Computed values

process e⁻ + Fe(CO)₃(N₂) → Fe(CO)₃⁻ + N₂ (DEA, gas phase) by r2SCAN-D4//ωB97X-D3(BJ) (remark: not checked against measurements; a ground state's spin is unsure) => thermochemical threshold E_th(0 K) -1.05 eV
dissociative electron ionisation of an isolated SiFClBr molecule giving neutral SiFCl, Br⁺ and 2 outgoing electrons by B2GP-PLYP-D3(BJ)//ωB97X-D3(BJ) (remark: not checked against measurements) => thermochemical threshold E_th(0 K) 13.74 eV
gas-phase electron–ReS₃ collision process yielding the ReS₂⁺ fragment ion, a neutral S atom and 2 free electrons by ωB97M-V//ωB97X-D3(BJ) (remark: not checked against measurements; a ground state's spin is unsure) => thermochemical threshold E_th(0 K) 13.25 eV
gas-phase ion-pair formation e⁻ + SiMeCl → SiCl⁺ + CH3⁻ + e⁻ by r2SCAN-D4//ωB97X-D3(BJ) (remark: not checked against measurements) => thermochemical threshold E_th(0 K) 10.50 eV
gas-phase dissociative electron attachment e⁻ + PtCp(OH) → PtCp⁻ + OH by ωB97M-V//ωB97X-D3(BJ) (remark: not checked against measurements) => thermochemical threshold E_th(0 K) 2.39 eV
dissociative electron ionisation of an isolated BH(NH₂) molecule giving neutral B(NH₂), H⁺ and 2 outgoing electrons by CCSD(T)//ωB97X-D3(BJ) (remark: not checked against measurements) => thermochemical threshold E_th(0 K) 16.49 eV
reaction CH₂(SiH₃)₂(g) + e⁻ → SiH₃CHSiH₃⁺(g, rearranged) + H⁻(g) + e⁻, parent molecule: 1,3-disilapropane by B2GP-PLYP-D3(BJ)//ωB97X-D3(BJ) (remark: not checked against measurements) => thermochemical threshold E_th(0 K) 9.91 eV
O⁻ formation from gas-phase YO by electron attachment with loss of atomic Y by ωB97M-V//ωB97X-D3(BJ) (remark: not checked against measurements; an atom's spin-orbit lowering may be too small) => thermochemical threshold E_th(0 K) 5.45 eV